{"compound": "graphite(0001) surface", "system": "one impact of a neutral 5 eV Ar atom, incidence angle 60° from the surface normal, impact parameters 1.74 and 1.03 Å to two top-layer C atoms, slab at 0 K", "method": "r²SCAN molecular dynamics", "remark": "the total energy wasn't well conserved; one trajectory, not a mean", "maximum C recoil energy in the slab [eV]": 0.25}